{"compound": "RhAsP(100) surface", "space_group": "P21/c", "system": "10.9 Å film", "method": "HSE06 hybrid DFT", "ionization potential [eV]": 5.4}